| formula | space group | case | theory | remark | substitution energy [eV] |
|---|---|---|---|---|---|
| InS | Pnnm | Sn substituting for In, 1 in 16 | r²SCAN+D3(BJ) | doubtful | 1.08 |
| ordered Si$_{0.5}$Ge$_{0.25}$Sn$_{0.25}$ | P$\bar{4}$m2, tetragonal | substitutional antimony impurity at the silicon site, 1 of 16 replaced | DFT-PBEsol | doubtful: it includes the strain energy of another functional's geometry | 0.53 |
| Al$_{2}$CdTe$_{4}$ | I4$_{1}$/amd, tetragonal | substitutional silver impurity at the cadmium site, 1 of 4 replaced | PW91 | doubtful: it includes the strain energy of another functional's geometry | 0.92 |
| AlInS$_{3}$ | R3c, rhombohedral | substitutional antimony impurity at the sulfur site, 1 of 18 replaced | DFT-PBE | - | 2.52 |